Simulation summary

Task: estimate the rev-vdW-DF2//r2SCAN+rVV10 result for the reaction Ru(chd)(CO)3 → Ru(chd)(CO)3* (between the inhibitors; Ru(chd)(CO)3 = tricarbonyl(1,3-cyclohexadiene)ruthenium) at a full inhibitor layer of bis(dimethylamino)dimethylsilane (bound by SiMe2(NMe2)2 → SiC6H17N2* + ½ H2; 1.9 per nm²) on clean Ru(0001) (1.57 nm² surface unit cell) (remark: not checked against measurements; the inhibitors move aside, over an unknown barrier; the top may be a constrained point on the way into the layer).
Answer: E$_{TS}$ relative to the separated reactants 0.59 eV and energy barrier with respect to the adsorbed state 1.08 eV

Q: What does r2SCAN with semicore states give for an O atom (bonded to 1 Ga and 2 Zn at 1.81 to 1.95 Å) (the lower in coupling of 2 such) in amorphous Ga-Zn oxide (Ga:Zn = 1:2) (defect-free, quenched sample 1) (remark: such values missed their lab check; a learned potential made the glass; the sign means little, as η is near 1)?
A: The oxygen-17 quadrupolar coupling C_Q is 4.08 MHz.

Task: estimate the r2SCAN result for interstitial H in amorphous InGaZnO4 (charge -1, with H bonded to Zn at 1.62 Å, Ga at 1.83 Å, and 2.48 Å from the nearest O) (remark: a learned potential made the glass; this method's wavenumbers just missed their lab check).
Answer: ω$_{max}$ of H (harmonic) 1595 1/cm and QTAIM charge of H -0.46 e

Q: What does PBE0-D3(BJ)/SMD//B3LYP-D4 with no outer waters give for the aqueous ligand substitution [ZrF$_{3}$(OH)(H$_{2}$O)$_{4}$] + HF → [ZrF$_{4}$(H$_{2}$O)$_{4}$] + H$_{2}$O (remark: not checked against measurements, and ωB97M-V/SMD's mean absolute error on binding constants is 8.1 log units)?
A: The base-10 logarithm of the equilibrium constant at 25 °C is 10.2.

Task: estimate the PBEsol result for P21/c Hf$_{0.5}$Zr$_{0.5}$O$_{2}$ with 6.25% of the cations replaced by Ga, charge-balanced by O vacancies at 1.56% site concentration (in-plane lattice fixed to the polar phase's (001) plane at -2% biaxial strain, most stable orientation of this phase, one Hf$_{15}$Zr$_{15}$Ga$_{2}$O$_{63}$ special quasirandom structure) (remark: not checked against measurements).
Answer: ΔE vs. polar Pca21 film -41.7 meV per formula unit

Q: What does transition-state theory on RPBE//r2SCAN+rVV10 give for the reaction C2H2(g) → C2H2* (addition to dangling bonds; one C atom bonds to each site) at an atom of a step's edge and a top atom bonded to it (bare C and bare Si) on otherwise hydrogen-terminated 4H-SiC(0001) surface with steps one bilayer high (surface cell area 2.62 nm²) (remark: r2SCAN+rVV10 missed its lab check on barriers)?
A: The log₁₀ of the rate of crossing the barrier from the gas, per free site, in s⁻¹, at p = 1 Torr and T = 1100 °C is 2.3, the log₁₀ of the rate of crossing the barrier from the gas, per free site, in s⁻¹, at p = 1 Torr and T = 1350 °C is 2.5 and the log₁₀ of the rate of crossing the barrier from the gas, per free site, in s⁻¹, at p = 1 Torr and T = 1600 °C is 2.6.

Task: estimate the HSE06 result for substitutional titanium on the tin site (TiSn) in cassiterite (tin dioxide) (charge +1, spin 1/2, about C2v symmetry, nucleus: Sn with 6 O at 2.02 to 2.20 Å, 2.2 Å from the atom with the most spin, mean of 2 alike) (remark: the isotropic part lacks core polarization).
Answer: isotropic component of the tin-119 hyperfine tensor 109 MHz and ¹¹⁹Sn dipolar hyperfine coupling T (A∥ = a$_{iso}$ + 2T) 5.99 MHz

Task: estimate the r2SCAN result for copper diffusing interstitially in sinoite (disilicon dinitride oxide) (path: the lowest for long-range travel along one line, charge +1) (remark: a rival form or path lies close; not checked against measurements).
Answer: migration barrier at a hydrostatic volumetric strain of -1.5% 0.337 eV, migration barrier at a hydrostatic volumetric strain of +1.5% 0.173 eV, E$_{m}$ at -2% biaxial (001) in-plane strain 0.501 eV, migration energy at -1% strain under uniaxial stress along [100] 0.258 eV and migration energy at +1% strain under uniaxial stress along [100] 0.238 eV

Task: estimate the RPBE//r2SCAN+rVV10 result for the reaction Sc (adatom) + Al (top layer) → Sc (top layer) + Al (adatom) (an adatom's exchange into the top layer) on clean (10$\bar{1}$0) face of AlN (surface cell area 1.23 nm²) (remark: not checked against measurements).
Answer: activation barrier 1.54 eV and reverse barrier 1.88 eV

Task: estimate the r2SCAN on r2SCAN+rVV10 geometries result for a C atom (bonded to H, 2 C and Mg; one of 6 alike) of intact adsorbed MgCp2 on amorphous HfO$_{2}$ bearing 6.7 OH groups per square nanometer (surface concentration Γ = 0.84 nm⁻²) (remark: one small patch, and a learned potential made the glass; partly dissociated, with a bond stretched by over 18%).
Answer: net Bader charge of the carbon atom in the ground state -0.18 e, final-state Bader charge of C, including the core-hole charge -1.30 e, number of electrons gained by the adsorbate on core-hole formation from Bader analysis, which overestimates the charge transfer 0.08 and CLS_max − CLS_min for C 1s over like atoms (initial state) 0.28 eV

Q: What does HSE06 give for an O vacancy holding one H (charge 0; as H on metal; the missing O was bonded to 3 In; nearest metals In at 2.1 Å, In at 2.5 Å, In at 2.5 Å, In at 3.3 Å and In at 3.6 Å) in amorphous In$_{2}$O$_{3}$ (remark: not checked against measurements; a learned potential made the glass; it may ionize in a larger cell)?
A: The energy relative to the average of the two neighboring charge states (positive if this form is never stable) is 0.94 eV.

Q: What does scalar-relativistic r2SCAN give for a neutral F atom interacting with a neutral Rb atom in vacuum (lowest state found, V(r)/(Z_1Z_2e²/4πε_0r)) (remark: not checked against measurements)?
A: The interatomic screening function at 1 Å separation is 0.0104, the interatomic screening function at 1.1 Å separation is 0.00703, the interatomic screening function at 1.2 Å separation is 0.00475, the interatomic screening function at 1.3 Å separation is 0.00310, the interatomic screening function at 1.4 Å separation is 0.00181 and the interatomic screening function at 1.5 Å separation is 0.000766.